DFT results

Task: estimate the r²SCAN with HSE06 band edges result for Nb on Al's site in InAl3P4 (P-43m) (an ordered alloy, in the growth that favours it most, with chemical potentials relative to the elements of -1.45 eV for Nb and -0.74 eV for Al) (remark: not checked against measurements).
Answer: defect formation energy at the valence band maximum (q = +2) 1.12 eV, defect formation energy at the valence band maximum (q = +1) 1.54 eV, defect formation energy at the valence band maximum (q = 0) 2.65 eV, defect formation energy at the valence band maximum (q = -1) 5.03 eV and defect formation energy with E$_F$ halfway between the VBM and CBM 2.65 eV

Task: estimate the r²SCAN on r²SCAN+rVV10 geometries result for a Zn atom (in CH3Zn; bonded to C, and to 3 Mo of the surface) of reacted ZnMe2 (split into CH3Zn (on Mo) and CH3 (on Mo)) on bare Mo(110) surface (adsorption density 0.89 nm⁻²) (remark: other products may be lower).
Answer: Bader atomic charge q(Zn) in the electronic ground state 0.25 e, final-state Bader charge of Zn, including the core-hole charge 0.40 e and Bader electrons gained by the adsorbate upon core-hole creation (overestimates the charge transfer) 0.88

Task: estimate the HSE06 result for N on O's site near the interface of SiO2 on Si(001) (0.5 Å into the amorphous SiO2 from interface 2, at a site bonded to 2 Si, Fermi level at the VBM of Si, against N2 molecules and O2 molecules) (remark: one site in one model; includes a wider rearrangement of the stack; not checked against measurements).
Answer: defect formation energy in charge state +1 5.36 eV

Task: estimate the RPBE on r²SCAN+rVV10 geometries result for a Pca2_1 Hf$_{0.5}$Zr$_{0.5}$O$_2$(111) ferroelectric capacitor with Ir(111) electrodes under short-circuit boundary conditions (6 cation planes thick, ordered alloy, fcc Ir strained to fit the film, abrupt single-domain model, polarization counted from cubic fluorite, with 1 O removed for each outermost cation at its top interface, polarized away from the top interface) (remark: not checked against measurements).
Answer: out-of-plane electric field in the film (negative when opposite to the polarization) 3.4 MV/cm